compound & symmetry & theory & mean distance d_avg of the 3 nearest atoms from the As site [Å] \\
\hline
H12CrAs4Cl2I & C2/m & PBEsol & 1.532 \\